DFT results

Compound & System & Method & Remark & Change in the same atom's Hf 4f binding energy on introducing the defect [eV] \\
\hline
o-HfO$_{2}$(100) on a-SiO$_{2}$ & Hf atom (bonded to 7 O at 2.00 to 2.30 Å; 3.0 Å from the defect's centre; 1.1 Å into the orthorhombic HfO2 from the interface) at interstitial H (charge +1; 1.4 Å into the amorphous SiO2 from the interface) in a stack & HSE06 ΔSCF & atoms' shifts narrowly missed their lab check; one small model of the interface; the frozen core made Hf's shifts 21% too large in test molecules & 0.63 \\